Calculated properties

| Formula | Symmetry | System | Theory | Remark | Isotropic ¹³⁹La hyperfine coupling a [MHz] | Axial ¹³⁹La hyperfine coupling b (A∥ = a + 2b) [MHz] |
|---|---|---|---|---|---|---|
| hexagonal La2O3 | P-3m1, #164 | hafnium–hafnium complex (Hf_{La}–Hf_{La}), charge +1, spin 1/2, about C1 symmetry, nucleus: La with 7 O at 2.40 to 2.85 Å, 5.08 Å from the atom with the most spin | PBEsol on HSE06 geometries | this charge is never the stable one; the isotropic part lacks core polarization | -5.25 | 3.53 |